Task: estimate the RPBE//r2SCAN+rVV10 result for the reaction O-H* + O-Sn(OH)3* → (O)2Sn(OH)2* + H2O (condensation; following O-H* + SnCl4 → O-SnCl3* + HCl and then O-SnCl3* + H2O → O-SnCl2(OH)* + HCl and then O-SnCl2(OH)* + H2O → O-SnCl(OH)2* + HCl and then O-SnCl(OH)2* + H2O → O-Sn(OH)3* + HCl; the grafted Sn is bonded to one O and one OH of the surface) on amorphous SiO2 with 4.1 OH per nm² (1.45 nm² cell) (remark: not checked against measurements; one patch of a glass that a learned potential made).
Answer: E_a 0.21 eV, E(TS) − E(adsorbed products) 0.64 eV and effective activation barrier E_eff (maximum height of any state above any preceding state, desorption included) 0.44 eV

Q: What does ωB97M-V//r2SCAN+rVV10 with a CCSD(T) cluster correction give for the etch step (*Si)GeF3 → *SiF + GeF2(g) (GeF2 leaving; once the site has reacted with 2 F2; Ge in place of the reacting Si atom) on Si(100)-(2×1), with one F on each dimer atom (1.18 nm² cell) (remark: r2SCAN+rVV10 missed its lab check on barriers)?
A: The energy barrier is 1.35 eV.

Task: estimate the HSE06-D3(BJ)//r2SCAN+rVV10 with a ωB97M-V cluster correction result for the etch step (*N)SnF3 + HF(g) + H2O(g) → *NH + H2O(g) + SnF4(g) (HF breaking the last Sn-N back bond, with H2O as the proton's relay; once the site has reacted with 2 HF; Sn in place of the reacting Si atom; the site also has a dative bond to *NH; the site also has a dative bond to *NH2) on NH2/NH-terminated β-Si3N4(0001) (6.0 NH2/nm², 6.0 NH/nm²) (1.50 nm² cell) (remark: r2SCAN+rVV10 missed its lab check on barriers; a higher saddle may lie on the way; a proton is already shared or passed in the adsorbed state; the saddle covers only part of the step).
Answer: E(TS) − E(adsorbed reactants) 1.45 eV

Task: estimate the r2SCAN+rVV10 result for the etch step (*Ge)2(*GeH)GeBr + HBr(g) → (*Ge)2GeBr2 + *GeH2 (HBr breaking the Ge-Ge dimer bond) on (2×1) Ge(100) with one hydrogen atom chemisorbed on each atom of the surface dimers (1.28 nm² cell) (remark: this method missed its lab check on barriers).
Answer: E(TS) − E(adsorbed reactants) 1.28 eV, energy of the transition state with respect to the infinitely separated reactants 1.03 eV, reverse activation energy 1.09 eV and ΔE‡_overall (maximum of E_j − E_i with state j after state i) 1.28 eV